First-principles data

| Compound | Case | Theory | Remark | Result |
|---|---|---|---|---|
| slab model of the tetragonal HfO₂ (101) surface (P42/nmc, free-standing, 6 cation layers) | orientation indexed to a 3.6 × 3.6 × 5.2 Å cell, each surface covered with 2 H₂O, 2 substitutional Gd at Hf sites with 1 vacant O site in each 45 Å² lateral cell, dopants in the middle of the slab | PBEsol on r2SCAN+rVV10 geometries | not checked against measurements; the doped film is only metastable | energy to dissolve cubic bixbyite Gd₂O₃ in the host and precipitate monoclinic HfO₂ -0.467 eV per Gd |
| freestanding (010)-oriented ZrO₂ thin film 6 cation layers thick, cut from the ferroelectric orthorhombic Pca2_1 phase | polarization along c, 2×1 supercell of 54 Å², unpassivated, 2 Gd on Zr sites plus 1 V_O, dopants in the central layers | r2SCAN on r2SCAN+rVV10 geometries | not checked against measurements; the doped film is only metastable; includes a rearrangement of a face | energy to dissolve cubic bixbyite Gd₂O₃ in the host and precipitate monoclinic ZrO₂ -0.212 eV per Gd; size of the change in the vacuum-level discontinuity caused by doping 0.11 eV |